Simulation summary

Within LDA, a ZrVGe(001) slab [I4/mmm] (14.4 Å film) is found to have an electronic density of states near the Fermi level (within about 0.2 eV) of 0.694 states/eV per atom. Pt4Cu5Al [P-1] was studied in WC, where its electronic density of states near the Fermi level (within about 0.2 eV) equals 0.344 states/eV per atom. The (010) surface of TiNiCu2 [P21/m] (5.6 Å film) was studied in GGA-PBEsol, where its electronic density of states near the Fermi level (within about 0.2 eV) equals 0.861 states/eV per atom. Within GGA-PBEsol, a PtAuGa₂(010) slab [Pmc2₁] (12.7 Å film) is found to have an electronic density of states near the Fermi level (within about 0.2 eV) of 0.248 states/eV per atom. Within GGA-PBEsol, a Cr₂RhN(11-20) slab [R3m] (4.0 Å film) is found to have an electronic density of states near the Fermi level (within about 0.2 eV) of 1.365 states/eV per atom. Within r²SCAN+rVV10, a MgNi₂Sb(110) slab [Fm-3m] (8.6 Å film) (remark: doubtful) is found to have an electronic density of states near the Fermi level (within about 0.2 eV) of 0.496 states/eV per atom. Within GGA-PBEsol, GdZnSn2 [P4/nmm] is found to have an electronic density of states near the Fermi level (within about 0.2 eV) of 0.478 states/eV per atom, a spin polarization P close to the Fermi level of -16.76 %, a G_VRH of 39.38 GPa, a Hill-averaged Young's modulus of 98.89 GPa, a single-crystal elastic constant C11 of 117.3 GPa and a single-crystal elastic constant C12 of 49.86 GPa. The (100) surface of Ta2Co [I4/mcm] (9.1 Å film) was studied in GGA-PBEsol, where its electronic density of states near the Fermi level (within about 0.2 eV) equals 1.064 states/eV per atom. Within HSE06, a NiAu₅(100) slab [C2/m] (13.1 Å film) is found to have an electronic density of states near the Fermi level (within about 0.2 eV) of 0.328 states/eV per atom. ordered ScSe₀.₈S₀.₂ [I4/m] was studied in HSE06, where its electronic density of states near the Fermi level (within about 0.2 eV) equals 0.302 states/eV per atom. Within r²SCAN, the (110) surface of InSn3Se4 [P4/mmm] (8.9 Å film) is found to have an electronic density of states near the Fermi level (within about 0.2 eV) of 0.184 states/eV per atom. A (001) surface slab of SrMg₆La₅ (about 8 Å thick ({110} on the underlying cubic axes), with Lu for the outermost La) was studied in WC (remark: doubtful), where its electronic density of states near the Fermi level (within about 0.2 eV) equals 1.136 states/eV per atom. Within LDA, the (001) surface of LuNiAl2 [Cmcm] (13.5 Å film) is found to have an electronic density of states near the Fermi level (within about 0.2 eV) of 0.593 states/eV per atom. a Mg₄In₃(0001) slab [P6₃/m] (13.2 Å film) was studied in r²SCAN (remark: doubtful), where its electronic density of states near the Fermi level (within about 0.2 eV) equals 0.308 states/eV per atom. Within r²SCAN+SOC, the (311) surface of Sc3Ga [Pm-3m] (7.8 Å film) is found to have an electronic density of states near the Fermi level (within about 0.2 eV) of 1.394 states/eV per atom. The (110) surface of VNi2Zn [P4/mmm] (7.2 Å film) was studied in HSE06, where its electronic density of states near the Fermi level (within about 0.2 eV) equals 0.504 states/eV per atom.